Computed values

FrRu2O8 (R-3m, #166)
functional: DFT-r2SCAN
magnetization M: 0.1 μB/atom

Li6V2OF11 (P1, #1)
functional: r2SCAN+U
magnetization M: 0.1 μB/atom

Li4BiNiO6 (C2)
functional: r2SCAN+U
magnetization M: 0.0 μB/atom

Rb2BiPuTe4 (P2/m, #10)
functional: r2SCAN+rVV10
magnetization M: 0.0 μB/atom

KBeMnSe3 (Cmcm, #63)
functional: DFT-r2SCAN
magnetization M: 0.0 μB/atom

KGdSiS4 (P21)
functional: r2SCAN+rVV10
magnetization M: 0.0 μB/atom

NaCeBe2H8 (R-3, #148)
functional: DFT-r2SCAN
magnetization M: 0.1 μB/atom

Sc2Fe3Al (R-3m, #166)
functional: DFT-r2SCAN
magnetization M: 0.0 μB/atom

BaMn2O4(O2)2 (Fddd, #70)
functional: DFT-r2SCAN
magnetization M: 0.0 μB/atom

Hf6FeSi2 (P-62m)
functional: DFT-r2SCAN
magnetization M: 0.3 μB/atom

Ba8Ge2P (C2/m, #12)
functional: DFT-r2SCAN
magnetization M: 0.2 μB/atom

Ti2NbIr (P42/mmc, #131)
functional: DFT-r2SCAN
magnetization M: 0.0 μB/atom